Calculated properties

unmodified tantalum (110), ordered monolayer of the phosphonic acid C8H19O3P (R-PO(OH)2 → RPO3H* + ½ H2, R = octyl), surface density 3.72 molecules per nm², 2 in each cell; optB88-vdW on rev-vdW-DF2 geometries (remark: this kind of calculation missed its lab check; such changes were mostly too negative; noisy by about 0.05 eV); ΔWF upon coating: -2.48 eV
unmodified ruthenium (0001), ordered monolayer of the thiol C10H5F17S (R-SH → RS* + ½ H2, R = 1H,1H,2H,2H-perfluorodecyl), surface density 3.17 molecules per nm², 2 in each cell; r²SCAN+rVV10 on rev-vdW-DF2 geometries (remark: this kind of calculation missed its lab check; such changes were mostly too negative); ΔWF upon coating: -0.39 eV
unmodified copper (111), ordered monolayer of the carboxylic acid C7HF5O2 (R-COOH → RCOO* + ½ H2, R = pentafluorophenyl), surface density 3.04 molecules per nm², 1 in each cell; r²SCAN+rVV10 on rev-vdW-DF2 geometries (remark: this kind of calculation missed its lab check; such changes were mostly too negative); ΔWF upon coating: -0.01 eV
adsorbate-free α-Al2O3(0001), ordered monolayer of the thiol C6HF5S (R-SH → RS* + H*, R = pentafluorophenyl, H* on a surface anion), surface density 2.04 molecules per nm², 2 in each cell; rev-vdW-DF2 (remark: this kind of calculation missed its lab check; such changes were mostly too negative; a surface atom has sunk, which raises the work function, and another form may be as low); work function change upon coating (vacuum level shift, no band bending): 1.00 eV
bare (-111) surface of the monoclinic polymorph of HfO2, ordered monolayer of the phosphonic acid C6H7O3P (R-PO(OH)2 → RPO3H* + H*, R = phenyl, H* on a surface anion), surface density 4.58 molecules per nm², 2 in each cell; r²SCAN+rVV10 on rev-vdW-DF2 geometries (remark: this kind of calculation missed its lab check; such changes were mostly too negative; a proton has passed between the heads, so the equation gives their average form); work function change upon coating (vacuum level shift, no band bending): -1.54 eV
unmodified cobalt (0001), ordered monolayer of the phosphonic acid C11H25O3P (R-PO(OH)2 → RPO3H* + ½ H2, R = undecyl), surface density 4.76 molecules per nm², 1 in each cell; optB88-vdW on rev-vdW-DF2 geometries (remark: this kind of calculation missed its lab check; such changes were mostly too negative; noisy by about 0.05 eV); ΔWF upon coating: -1.69 eV
bare Mo(110), ordered monolayer of the alkyne C10H18 (R-C≡CH → RCC* + ½ H2, R = octyl), 4.09 molecules per nm², 2 per cell; rev-vdW-DF2 (remark: this kind of calculation missed its lab check; such changes were mostly too negative); ΔWF upon coating: -0.86 eV
pristine TiN(100), ordered monolayer of the thiol C11H24S (R-SH → RS* + ½ H2, R = undecyl), surface density 3.74 molecules per nm², 1 in each cell; rev-vdW-DF2 (remark: this kind of calculation missed its lab check; such changes were mostly too negative); ΔWF upon coating: 0.90 eV
adsorbate-free anatase TiO2(101), ordered monolayer of the sulfonic acid C8H18O3S (R-SO3H → RSO3* + H*, R = octyl, H* on a surface anion), surface density 3.45 molecules per nm², 2 in each cell; optB88-vdW on rev-vdW-DF2 geometries (remark: this kind of calculation missed its lab check; such changes were mostly too negative); work function change upon coating (vacuum level shift, no band bending): -0.84 eV
bare (001) surface of the monoclinic polymorph of WO3, ordered monolayer of the alcohol C12H26O (R-OH → RO* + H*, R = dodecyl, H* on a surface anion), surface density 3.69 molecules per nm², 2 in each cell; r²SCAN+rVV10 on rev-vdW-DF2 geometries (remark: this kind of calculation missed its lab check; such changes were mostly too negative; protons moved, so the layer isn't quite the equation's product); work function change upon coating (vacuum level shift, no band bending): -2.00 eV
4H-SiC(0001), with one OH on each top Si atom, ordered monolayer of the silanetriol C12H28O3Si (O-H* + R-Si(OH)3 → O-Si(OH)2R* + H2O, R = dodecyl), 4.07 molecules per nm², 1 per cell; r²SCAN+rVV10 on rev-vdW-DF2 geometries (remark: this kind of calculation missed its lab check; on the hexagonally stacked one of this polytype's two terraces; such changes were mostly too negative; the silanes aren't cross-linked); work function change upon coating (vacuum level shift, no band bending): 0.40 eV
unmodified gold (111), ordered monolayer of the carboxylic acid C9H18O2 (R-COOH → RCOO* + ½ H2, R = octyl), surface density 4.58 molecules per nm², 1 in each cell; optB88-vdW on rev-vdW-DF2 geometries (remark: this kind of calculation missed its lab check; such changes were mostly too negative; noisy by about 0.05 eV; without the herringbone reconstruction); ΔWF upon coating: -0.84 eV
bare (-111) surface of the monoclinic polymorph of ZrO2, ordered monolayer of the amine C8H19N (R-NH2 → RNH2*, R = octyl), surface density 2.25 molecules per nm², 1 in each cell; BEEF-vdW on rev-vdW-DF2 geometries (remark: this kind of calculation missed its lab check; such changes were mostly too negative); work function change upon coating (vacuum level shift, no band bending): -1.57 eV
Si(100)-(2×1), with one H on each dimer atom, ordered monolayer of the alkene C20H40 (Si-H* + R-CH=CH2 → Si-CH2CH2R*, R = octadecyl), 3.38 molecules per nm², 2 per cell; BEEF-vdW on rev-vdW-DF2 geometries (remark: this kind of calculation missed its lab check; such changes were mostly too negative); work function change upon coating (vacuum level shift, no band bending): -0.71 eV
unmodified tungsten (110), ordered monolayer of the phosphonic acid C8H19O3P (R-PO(OH)2 → RPO3H* + ½ H2, R = octyl), surface density 3.54 molecules per nm², 1 in each cell; optB88-vdW on rev-vdW-DF2 geometries (remark: this kind of calculation missed its lab check; such changes were mostly too negative; noisy by about 0.05 eV); ΔWF upon coating: -2.12 eV
unmodified iridium (111), ordered monolayer of the thiol C18H38S (R-SH → RS* + ½ H2, R = octadecyl), surface density 5.24 molecules per nm², 1 in each cell; rev-vdW-DF2 (remark: this kind of calculation missed its lab check; such changes were mostly too negative); ΔWF upon coating: -2.33 eV